Compound  Symmetry  Case  Method  EA [eV]
NaGaTe2  I4/mcm  (101) surface, 15.5 Å film  HSE06@PBE  4.03